DFT results

| formula | space group | functional | K0 [GPa] | measured |
|---|---|---|---|---|
| hcp Tm | P63/mmc | BEEF-vdW | 48 | bulk modulus 45.1 GPa (polycrystal, 300 K) |